Within r2SCAN+rVV10, the etch reaction 1/2 In2O3(s) + 3 HCl(g) + N2H4(g) → InCl3(N2H4)(g) + 1.5 H2O(g) of In$_2$O$_3$ bulk phase (space group Ia-3) (remark: the last uptake includes an O atom's return to its site) is found to have an overall reaction energy per atom removed of -1.48 eV.
The reaction Zr* + 4 F* + 2 Sn(acac)2(g) → ZrF2(acac)2(g) + 2 SnF(acac)(g) at the added Zr atom (originally bonded to 6 F) on β-ZrF$_4$(100) carrying one extra ZrF$_4$ formula unit (surface unit cell of 1.54 nm²) was studied in rev-vdW-DF2//r2SCAN+rVV10 (remark: r2SCAN+rVV10 missed its lab check on which materials etch), where its overall reaction energy per atom removed equals 0.58 eV.
Within ωB97M-V//r2SCAN+rVV10, the reaction Sc* + 3 F* + SiCl4(g) → Sc vacancy + ScF2Cl(g) + SiFCl3(g) at a top Sc atom (originally bonded to 5 F) on fivefold-coordinated site on ScF$_3$(100) (surface unit cell of 1.62 nm²) (remark: r2SCAN+rVV10 missed its lab check on which materials etch; the vacancy's form may be peculiar to r2SCAN+rVV10) is found to have an overall reaction energy per atom removed of 5.04 eV.
The reaction Co* + 2 H(Me2amd)(g) → Co(Me2amd)2(g) + H2(g) (Me2amd = N,N'-dimethylacetamidinate) at the added Co atom (originally bonded to 3 Co) on Co(0001) with a single adatom (surface unit cell of 1.31 nm²) was studied in r2SCAN+rVV10 (remark: not checked against measurements; another spin state is close in energy), where its overall reaction energy per atom removed equals 0.67 eV.
Within ωB97M-V//r2SCAN+rVV10, the reaction Al* + 3 F* + Hacac(g) → Al vacancy + AlF2(acac)(g) + HF(g) at a top Al atom (originally bonded to 5 F) on (11$\bar{2}$0) face of alpha-AlF$_3$ (surface unit cell of 1.39 nm²) (remark: r2SCAN+rVV10 missed its lab check on which materials etch) is found to have an overall reaction energy per atom removed of 2.84 eV.
Within HSE06-D3(BJ)//r2SCAN+rVV10, the etch reaction MgO(s) + 2 HCl(g) + 2 PMe3(g) → MgCl2(PMe3)2(g) + H2O(g) of MgO bulk phase (space group Fm-3m) (remark: only r2SCAN+rVV10 has a lab check's verdict) is found to have an overall reaction energy per atom removed of -0.61 eV.
Within rev-vdW-DF2//r2SCAN+rVV10, the etch reaction HfO2(s) + 4 Hhfac(g) → Hf(hfac)4(g) + 2 H2O(g) of HfO$_2$ bulk phase (space group P21/c) (remark: only r2SCAN+rVV10 has a lab check's verdict) is found to have an overall reaction energy per atom removed of -0.57 eV.
Within RPBE//r2SCAN+rVV10, the etch reaction InF3(s) + 3 HCl(g) → InCl3(g) + 3 HF(g) of InF$_3$ bulk phase (space group R-3c) (remark: only r2SCAN+rVV10 has a lab check's verdict) is found to have an overall reaction energy per atom removed of 0.26 eV.